Simulation summary

Q: What does r²SCAN give for Cl2 Ge1 Y2 (R-3m, rhombohedral) (remark: doubtful: it includes the strain energy of another functional's geometry)?
A: The formation energy is -1.92 eV per atom.

Q: What does vdW-DF-C09 give for MgTi3Cu4 (R-3m) (remark: doubtful: it includes the strain energy of another functional's geometry)?
A: The formation energy is -0.04 eV per atom.